Within HSE06, Ti2Ta2Ru2Co3Ni3 (space group R3m, #160) is found to have a DOS near E_F (about ±0.4 eV) of 0.802 states/eV per atom.
Within GAM, NpH3 (space group P-3m1, #164) (+1.2% biaxial strain in the (0001) plane) (remark: doubtful: the average over energy may be far from the value at the Fermi level itself, and can even change the other way) is found to have a DOS near E_F (about ±0.4 eV) of 0.990 states/eV per atom.
NbMo3S4Se4 (space group P-6m2) was studied in rev-vdW-DF2, where its DOS near E_F (about ±0.4 eV) equals 0.241 states/eV per atom.
Within HSEsol, NbTiW4CN5 (space group Pm, #6) is found to have a DOS near E_F (about ±0.4 eV) of 0.244 states/eV per atom.
Ni5Al6 (space group Immm) (-1% biaxial strain in the (001) plane) was studied in r²SCAN, where its DOS near E_F (about ±0.4 eV) equals 0.389 states/eV per atom, its total energy per atom referenced to zero strain equals 2.780 meV atom⁻¹ and its average in-plane stress (σ_xx + σ_yy)/2 (tensile > 0) equals -3.544 GPa.
TaNb2Mo2W6 (space group Cm, #8) was studied in r²SCAN, where its DOS near E_F (about ±0.4 eV) equals 0.425 states/eV per atom.
Within PBEsol, Mg2Ni10As3P (space group C2, #5) (-1.5% biaxial strain in the (010) plane) is found to have a DOS near E_F (about ±0.4 eV) of 0.608 states/eV per atom, a total energy per atom referenced to zero strain of 3.421 meV atom⁻¹ and an average in-plane stress (σ_xx + σ_yy)/2 (tensile > 0) of -2.838 GPa.
Within M06-SX, Pd10Au2SeS (space group I4/mmm, #139) is found to have a DOS near E_F (about ±0.4 eV) of 0.337 states/eV per atom.